Q: What does r2SCAN meta-GGA give for B₂CoMn₂ in P4/mbm, tetragonal?
A: The reflectance (λ = 450 nm) is 49 %, the reflectance (λ = 550 nm) is 52 %, the reflectance (λ = 633 nm) is 53 % and the reflectance (λ = 650 nm) is 54 %.